{"formula": "Cl substituting for Ru at the Σ3 (111)[1-10] symmetric tilt grain boundary in CsCl-type RuAl", "case": "substituting for Ru 3.4 Å from the boundary plane, one solute atom per 0.62 nm²", "xc": "r2SCAN", "remark": "not checked against measurements", "E_seg relative to a substitutional site in bulk RuAl (negative if bound) [eV]": -0.01}